{"formula": "Rh2Pt", "sg": "P-3m1, trigonal", "case": "(0001) surface plane, thickness t = 6.6 Å", "xc": "HSE06", "calculated band-gap energy [eV]": 0.00}
{"formula": "Ca2Ni3ZnSi4", "sg": "C222", "xc": "r²SCAN", "unit-cell edge length a [Å]": 5.625, "b lattice parameter [Å]": 5.643, "cell parameter along the c axis [Å]": 9.726}
{"formula": "CuC2NH2Br", "sg": "P-1", "case": "sheet, 1 layer", "xc": "TASK", "CBM depth below vacuum [eV]": 3.32}
{"formula": "AgHS", "sg": "Aem2, orthorhombic", "case": "Se_S, 1 out of 8", "xc": "rVV10", "unit-cell edge length a [Å]": 4.927, "b lattice parameter [Å]": 7.485, "cell parameter along the c axis [Å]": 6.255, "mean dopant–nearest-neighbour distance [Å]": 1.505, "relative change in volume per atom [%]": 2.022}
{"formula": "GaAlAsSb", "sg": "Cm", "case": "(010) surface, 10.6 Å film", "xc": "PBEsol", "work function φ [eV]": 4.42}
{"formula": "CdZn2O3", "sg": "Pm, monoclinic", "case": "Fe_Zn (site 2 of 4), 1 out of 8", "xc": "r2SCAN+rVV10", "remark": "doubtful: the moment doesn't fit the electron count, so bands are partly filled on this k-mesh", "calculated largest gap near E_F [eV]": 0.342, "calculated HOMO-LUMO gap [eV]": 0.000}
{"formula": "ScNi3Ga2", "sg": "P63/mmc, hexagonal", "xc": "r²SCAN", "V/N [Å^3/atom]": 13.4}
{"formula": "TiMo3N4", "sg": "P3m1, trigonal", "xc": "SevenNet-l3i5 (machine-learned potential)", "compression modulus [GPa]": 291}
{"formula": "Ca2PdIn", "sg": "P4/mmm, tetragonal", "xc": "r2SCAN+SOC", "density of states within about 0.4 eV of the Fermi energy [states/eV per atom]": 0.493}
{"formula": "Ba2LaAu", "sg": "P4mm", "case": "(110) surface, 13.8 Å film", "xc": "BEEF-vdW", "work function φ [eV]": 2.58}
{"formula": "VW4Si3", "sg": "I4/mcm", "case": "(101) surface, 8.6 Å film", "xc": "HISS", "remark": "doubtful: it includes the strain energy of another functional's geometry", "surface energy [J/m2]": 2.70}
{"formula": "Ca2Ir2GaAl", "sg": "C2/c, monoclinic", "case": "Au_Ir, 1 out of 8", "xc": "optB88-vdW", "remark": "doubtful: it includes the strain energy of another functional's geometry", "substitution energy [eV]": -0.24}
{"formula": "CsNaCuP", "sg": "P21/m", "case": "Si substituting for P, 1 in 8", "xc": "r2SCAN+rVV10", "substitution energy [eV]": 2.21}
{"formula": "NbMoRu6", "sg": "P4/mmm", "case": "W substituting for Nb, 1 in 4", "xc": "r2SCAN+SOC", "remark": "doubtful: it includes the strain energy of another functional's geometry", "substitution energy [eV]": 0.57}
{"formula": "Rh2Co", "sg": "P-3m1, trigonal", "xc": "PET-OMat-S (machine-learned potential)", "G_H [GPa]": 123.2, "Young's modulus (Voigt–Reuss–Hill average) [GPa]": 311.8, "C11 [GPa]": 419.2, "C12 [GPa]": 139.7, "C13 [GPa]": 113.8, "C33 [GPa]": 422.9}
{"formula": "RhSn2", "sg": "I4/mcm, tetragonal", "xc": "SG4", "density of states within about 0.4 eV of the Fermi energy [states/eV per atom]": 0.388}